formula & symmetry & case & theory & remark & A$_{iso}$(⁶⁹Ga) [MHz] & dipolar hyperfine coupling T(⁶⁹Ga) (A∥ = A$_{iso}$ + 2T) [MHz] \\
\hline
wurtzite GaN & P63mc & Al on Ga's site next to interstitial N, charge 0, spin 1/2, about C1 symmetry, nucleus: Ga with 4 N at 1.91 to 1.95 Å, 5.38 Å from the atom with the most spin & DD-PBE0 on HSE06 geometries & the isotropic part lacks core polarization & 8.78 & 1.05 \\